First-principles data

Ag2Ga2S3Te [C2, monoclinic], Ge incorporated on the Ga sublattice (Ge_{Ga}), 1 in every 8 substituted by HSE06 hybrid DFT => calculated largest energy gap near the Fermi level 1.075 eV, calculated occupied-unoccupied gap 0.000 eV